DFT results

Calculations on VK2F5 [Immm, no. 71] with r²SCAN+U yield an atomic volume of 16.5 Å³ per atom. With DFT-r2SCAN, we obtain for Pb2NiZr6 [P-62m, no. 189] an electron occupation of the 6p subshell per lead atom of 3.0 and a Pb 6p-band center vs. EF (occupied states) of -2.54 eV. Calculations on Mn2YB2 [I4/mmm, no. 139] with DFT-r2SCAN (remark: metallic, and in good metals electrons carry most of the heat) yield a bulk modulus divided by modulus of rigidity of 1.15, a longitudinal speed of sound of 6.71 km s⁻¹, a shear wave velocity of 4.26 km s⁻¹, a vm of 4.68 km s⁻¹, a Debye temperature (ΘD) of 601 K and a glass limit of κ_lat of 1.6 W/(m K). Calculations on ordered LiIn0.5Al0.5F3 [Imm2, no. 44] with DFT-HSE06 yield a theoretical minimum direct band gap of 5.36 eV and a theoretical electronic band gap Eg with SOC included of 5.04 eV. Calculations on PaCrO5 [C2, no. 5] with DFT-r2SCAN yield an average spin moment ms per Cr site including the moments it induces of 1 Bohr magnetons. Calculations on ordered BaTe0.8Se0.2 [Immm, no. 71] with r²SCAN+rVV10 yield a bulk modulus B0 of 34 GPa. Calculations on ordered ScIn0.75Ga0.25 [P4/mmm, no. 123] with DFT-r2SCAN yield a dNN(Sc–Ga) of 2.93 Å and a dNN(Sc–In) of 3.13 Å. With DFT-r2SCAN, we obtain for Ni2Sr2GeN [Immm, no. 71] a bulk modulus B0 of 78 GPa.